First-principles data

At the r2SCAN level, the 155Gd Mössbauer effect in GdMg2MnH8 (P-3m1, trigonal) shows a Gd isomer shift relative to the SmPd3 source of 0.63 mm/s, a signed quadrupole coupling constant (QCC) of Gd of -14.21 mm/s, an electric field gradient Vzz at Gd of -32.3 ×10²¹ V/m² and a gadolinium electric field gradient (EFG) asymmetry parameter of 0.00.